Computed values

Calculations on orthorhombic Co2Si(100)/orthorhombic PbCl2(001) with r²SCAN+rVV10 with HSE06 band edges (remark: this method failed a lab check: a barrier's change between two metals on one substrate) yield an electron barrier of 1.39 eV and a hole barrier of 2.87 eV.